{"compound": "TaTiC2", "space_group": "P4/mmm", "method": "DFT-r2SCAN", "density of electronic states g(E) within roughly 0.2 eV on either side of the Fermi level [states/eV per atom]": 0.282, "⟨vF⟩ [10⁵ m/s]": 7.265}
{"compound": "Nb2CN", "space_group": "P4/mmm", "method": "DFT (LDA)", "density of electronic states g(E) within roughly 0.2 eV on either side of the Fermi level [states/eV per atom]": 0.406, "⟨vF⟩ [10⁵ m/s]": 8.472, "Hill shear modulus [GPa]": 198.5, "Young's modulus (Voigt–Reuss–Hill average) [GPa]": 499.0, "c11 [GPa]": 589.1, "c12 [GPa]": 298.9}
{"compound": "Li2PdH2", "space_group": "I4/mmm", "method": "DFT-PBE", "density of electronic states g(E) within roughly 0.2 eV on either side of the Fermi level [states/eV per atom]": 0.085, "isotropically averaged Drude plasma energy [eV]": 3.161, "Drude plasma frequency for light polarized in the basal plane [eV]": 3.810, "bare c-axis plasma frequency ωp,c [eV]": 0.970, "bulk resistivity × MFP, directional mean [10⁻¹⁶ Ω m²]": 37.66, "in-plane ρλ product [10⁻¹⁶ Ω m²]": 25.93}
{"compound": "AuCuAl2", "space_group": "P3m1", "method": "WC", "remark": "doubtful", "density of electronic states g(E) within roughly 0.2 eV on either side of the Fermi level [states/eV per atom]": 0.272}
{"compound": "fcc palladium", "method": "DFT-r2SCAN", "density of electronic states g(E) within roughly 0.2 eV on either side of the Fermi level [states/eV per atom]": 2.061, "⟨vF⟩ [10⁵ m/s]": 2.886, "isotropically averaged Drude plasma energy [eV]": 7.285, "bulk resistivity × MFP, directional mean [10⁻¹⁶ Ω m²]": 4.489, "measured": "plasma energy 5.67 eV (from infrared Drude fit, optical)"}
{"compound": "VMoSi", "space_group": "F-43m", "system": "on the lattice of VCoSi", "method": "DFT-PBEsol", "remark": "doubtful", "density of electronic states g(E) within roughly 0.2 eV on either side of the Fermi level [states/eV per atom]": 0.750}
{"compound": "Ru2CuNi", "space_group": "P3m1", "system": "on the lattice of Ru2IrNi", "method": "DFT (LDA)", "density of electronic states g(E) within roughly 0.2 eV on either side of the Fermi level [states/eV per atom]": 1.089, "⟨vF⟩ [10⁵ m/s]": 3.133}
{"compound": "Nb2AsC MAX phase", "method": "DFT-PBE", "density of electronic states g(E) within roughly 0.2 eV on either side of the Fermi level [states/eV per atom]": 0.364}